Calculated properties

## monoclinic Zr3SOSe3Te (Cm, No. 8)
MACE-MPA-0 (machine-learned potential) results
remark: doubtful: it includes the strain energy of another functional's geometry
alloy formation enthalpy from the Cm parent compounds Zr$_3$S$_2$Se$_3$Te and Zr$_3$O$_2$Se$_3$Te: -18.84 meV/atom